Calculated properties

With r²SCAN, we obtain for indium antimonide (InSb) a volumetric mass density of 5.58 g cm⁻³, a cohesive energy Ec of 2.72 eV per atom and an electronic DOS g(EF) of 0.001 per eV per atom. Measurements on InSb (F-43m) find a density of 5774 kg/m³ (zincblende, 300 K) and a cohesive energy of 538 kJ/mol (zincblende, heat of atomization at 298 K, from thermochemical data).
Calculations on orthorhombic NaP₅ (Pnma, no. 62) with r²SCAN yield a volumetric mass density of 2.33 g cm⁻³, a formation energy with respect to competing phases of 10 meV atom⁻¹ and a cohesive energy Ec of 3.25 eV per atom.
Calculations on hexagonal ScMoSi (P-62m, no. 189) with r²SCAN yield a volumetric mass density of 5.56 g cm⁻³, a formation energy with respect to competing phases of 148 meV atom⁻¹, a cohesive energy Ec of 5.29 eV per atom and an electronic DOS g(EF) of 0.57 per eV per atom.
With r²SCAN+U, we obtain for monoclinic Mo₉O₂₆ (P2/c, no. 13) a volumetric mass density of 4.24 g cm⁻³ and a formation energy with respect to competing phases of -1 meV atom⁻¹.
With r²SCAN, we obtain for orthorhombic Ti₆Ge₅ (Ibam, no. 72) a volumetric mass density of 6.19 g cm⁻³, a formation energy with respect to competing phases of 15 meV atom⁻¹, a cohesive energy Ec of 5.02 eV per atom and an electronic DOS g(EF) of 0.85 per eV per atom.
Calculations on AuPO4 (C2/c) with r²SCAN yield a volumetric mass density of 5.70 g cm⁻³, a formation energy with respect to competing phases of -123 meV atom⁻¹ and a cohesive energy Ec of 4.46 eV per atom.
With r²SCAN, we obtain for rhombohedral Pb₈Te (R-3m, no. 166) a volumetric mass density of 10.58 g cm⁻³, a formation energy with respect to competing phases of 136 meV atom⁻¹, a cohesive energy Ec of 2.73 eV per atom and an electronic DOS g(EF) of 0.53 per eV per atom.
Calculations on Mn3Fe (Pmmm) with r²SCAN yield a volumetric mass density of 6.92 g cm⁻³, a formation energy with respect to competing phases of 40 meV atom⁻¹, a cohesive energy Ec of 3.55 eV per atom and an electronic DOS g(EF) of 0.66 per eV per atom.
Calculations on Sr2CuF6 (Cmce) with r²SCAN+U yield a volumetric mass density of 4.88 g cm⁻³ and a formation energy with respect to competing phases of 36 meV atom⁻¹. Experimentally, Sr2CuF6 (P-4b2) has a density of 4.29 g/cm³ (powder, direct density measurement).
With r²SCAN, we obtain for tetragonal HfNi₄As₂ (P4₂/mnm, no. 136) a volumetric mass density of 10.26 g cm⁻³, a formation energy with respect to competing phases of 12 meV atom⁻¹, a cohesive energy Ec of 4.89 eV per atom and an electronic DOS g(EF) of 0.84 per eV per atom.
Calculations on rhombohedral Mg₃Si₉B₃₆C (R3m, no. 160) with r²SCAN yield a volumetric mass density of 2.51 g cm⁻³, a formation energy with respect to competing phases of -2 meV atom⁻¹ and a cohesive energy Ec of 5.80 eV per atom.
With r²SCAN+rVV10, we obtain for In2GeSe (I-42d) a volumetric mass density of 5.42 g cm⁻³, a formation energy with respect to competing phases of 15 meV atom⁻¹ and a cohesive energy Ec of 3.33 eV per atom.